{"compound": "monoclinic Fe4CoNiB4", "space_group": "C2/m, No. 12", "method": "LDA", "remark": "doubtful: it includes the strain energy of another functional's geometry", "enthalpy of mixing ΔH_mix from the Cmmm end members Fe2NiB2 and Fe2CoB2 [meV atom⁻¹]": 5.891}